Si: the Si(001) surface with 3 Ge added, structure 4a8eaf was studied in PBEsol, where its energy from the start equals -0.74 eV. HfO2: the (−111) surface of monoclinic HfO2 with 1 C, 2 F and 3 H added, structure af09ba was studied in PBEsol, where its energy from the start equals -5.72 eV.